DFT results

At the r²SCAN on r²SCAN+rVV10 geometries level, reacted SiH(NMe2)3 (split into C4H13N2Si (on Hf and O) and C2H6N (on Hf)) on clean m-HfO2(001) (coverage 0.95 × 10¹⁴ cm⁻²) (remark: the surface is metastable, as it has a lower form; other products may be lower) shows a shift of the vacuum level by the adsorbate (relative to the adsorbate-free surface) of -1.02 eV.
According to r²SCAN on r²SCAN+rVV10 geometries, intact adsorbed InMe3 on clean GaN(10-10) surface (coverage 1.01 × 10¹⁴ cm⁻²) (remark: at best metastable, as a reacted form is lower) has a shift of the vacuum level by the adsorbate (relative to the adsorbate-free surface) of -0.03 eV.
At the r²SCAN on r²SCAN+rVV10 geometries level, intact adsorbed TaCl5 on β-Si3N4(0001) with 6.0 F and 6.0 NH per nm² (coverage 0.67 × 10¹⁴ cm⁻²) shows a shift of the vacuum level by the adsorbate (relative to the adsorbate-free surface) of 0.11 eV.
At the r²SCAN on r²SCAN+rVV10 geometries level, reacted NEt3 (turned into C6H16N (with H from the slab, with no bond to the surface)) on hydroxylated anatase TiO2(001) surface (4.7 terminal OH/nm²) (coverage 0.78 × 10¹⁴ cm⁻²) (remark: the real surface's full reconstruction is left out; other products may be lower) shows a shift of the vacuum level by the adsorbate (relative to the adsorbate-free surface) of -1.58 eV.
According to r²SCAN on r²SCAN+rVV10 geometries, reacted Br2 (split into 2 × Br (on Si)) on OH/H-terminated Si(100)-(2×1) (one of each per dimer, all OH on the same side of the dimer row) (coverage 0.85 × 10¹⁴ cm⁻²) (remark: the surface is metastable, as it has a lower form; other products may be lower) has a shift of the vacuum level by the adsorbate (relative to the adsorbate-free surface) of 0.38 eV.
At the r²SCAN on r²SCAN+rVV10 geometries level, the adsorbed product of the step O-H* + O-Zr(NEtMe)3* → (O)2Zr(NEtMe)2* + HNEtMe (earlier: Zr(NEtMe)4 binds at O-H and loses NEtMe as HNEtMe) on amorphous SiO2 with 4.1 OH groups/nm² (coverage 0.69 × 10¹⁴ cm⁻²) (remark: one small patch, and a learned potential made the glass; the surface is metastable, as it has a lower form; the product may have lower forms) shows a shift of the vacuum level by the adsorbate (relative to the adsorbate-free surface) of -0.34 eV.
According to r²SCAN on r²SCAN+rVV10 geometries, reacted SiH2I2 (split into H2ISi (on O and Zn) and I (on Zn)) on pristine (10-10)-oriented slab of wurtzite-phase ZnO (coverage 0.75 × 10¹⁴ cm⁻²) (remark: other products may be lower) has a shift of the vacuum level by the adsorbate (relative to the adsorbate-free surface) of -0.15 eV.